{"compound": "Li2CdGeS2Se2", "space_group": "C2", "method": "MS-PBEl", "electron effective mass m* [m0]": 0.24}
{"compound": "IrNiSi2", "space_group": "Pmc21", "method": "PBEsol", "elastic-constant Debye temperature T_D [K]": 401.6}
{"compound": "As5Ga3In3Sb", "space_group": "Pmm2", "method": "LDA", "remark": "doubtful: it includes the strain energy of another functional's geometry", "formation enthalpy [eV/atom]": -0.2}
{"compound": "O4VY", "space_group": "Cmcm", "method": "SCAN", "remark": "doubtful: it includes the strain energy of another functional's geometry", "total-energy difference E − E_I41/amd [meV per atom]": 98.00}
{"compound": "CdHg2ZnTe4", "space_group": "P-4m2", "system": "-1% biaxial strain in the (110) plane", "method": "PBEsol", "lowest optical phonon frequency at Γ (imaginary shown as negative) [cm-1]": 23.49}
{"compound": "Cr2CuMnN", "space_group": "P4/mmm", "method": "r2SCAN", "lowest optical phonon frequency at Γ (imaginary shown as negative) [cm-1]": 154.6}
{"compound": "MnSnS4", "space_group": "P2/m", "system": "+3% shear strain between [010] and [001]", "method": "rVV10", "DOS near E_F (about ±0.2 eV) [states/eV per atom]": 0.174, "spin polarization ratio near the Fermi energy [%]": -17.23, "largest atomic spin magnetic moment [μ_B]": 2.836, "total energy per atom referenced to zero strain [meV per atom]": 2.644, "shear stress [GPa]": 1.368}
{"compound": "Br4ClISc2", "space_group": "Cm", "method": "MACE-MPA-0+D3(BJ) (machine-learned potential)", "formation enthalpy [eV/atom]": -2.0}